[GGA-PBE] HfOs2 Laves phase, under uniaxial strain of -0.75% in the [11-20] direction: density of states within about 0.4 eV of the Fermi level = 0.887 states/eV per atom, energy relative to the unstrained cell = 0.882 meV/atom, uniaxial stress, positive in tension = -2.232 GPa
[optB88-vdW] Fe3Co4Ni2Si3 (space group P-3m1), +2% biaxial strain in the (0001) plane: density of states within about 0.4 eV of the Fermi level = 0.947 states/eV per atom, spin polarisation near the Fermi level = -52.82 %, largest spin moment on one atom = 2.750 μB
[PW91] WMoAl10 (space group P312, no. 149), external pressure of 8 GPa: density of states within about 0.4 eV of the Fermi level = 0.171 states/eV per atom
[WC] NbMoAl10 (space group R-3, no. 148): density of states within about 0.4 eV of the Fermi level = 0.222 states/eV per atom
[GGA-PBE] Fe13Co3 (space group P4/mmm, no. 123), biaxial ε_∥ = -3%, (001) plane (remark: doubtful): density of states within about 0.4 eV of the Fermi level = 0.683 states/eV per atom
[GGA-PBEsol] NbMo2ReS8 (space group P-6m2, no. 187), biaxial ε_∥ = -2.25%, (0001) plane: density of states within about 0.4 eV of the Fermi level = 0.405 states/eV per atom, largest spin moment on one atom = 0.000 μB
[GGA-PBE] FeCo3S8 (space group R-3, no. 148), biaxial ε_∥ = -1%, (0001) plane: density of states within about 0.4 eV of the Fermi level = 0.467 states/eV per atom, spin polarisation near the Fermi level = 51.97 %, largest spin moment on one atom = 0.814 μB, energy relative to the unstrained cell = 2.152 meV/atom, mean in-plane stress, positive in tension = -2.519 GPa
[GGA-PBE] TiV3Co4Si4 (space group Pm, no. 6): density of states within about 0.4 eV of the Fermi level = 0.750 states/eV per atom